Within DFT (PBEsol), CaZr4O8 (space group No. 166) is found to have a N(E) within ~0.4 eV of EF of 0.320 states/eV per atom. SnSb (space group No. 53) was studied in DFT (PBEsol) (remark: doubtful: the k-mesh, or the interpolation on it, may be too coarse), where its N(E) within ~0.2 eV of EF equals 0.503 states/eV per atom. Mg5Al (space group No. 10) was studied in PET-OMat-S (machine-learned potential), where its formation enthalpy equals 0.02 eV/atom. Within DFT (PBE), ordered W0.5Mo0.5O3 (space group No. 25) ((001) in-plane biaxial strain of +1.2%) is found to have a longest W–X distance (X = first-shell neighbor) of 1.929 Å and a relative change in the (001) interplanar spacing of -1.213 %.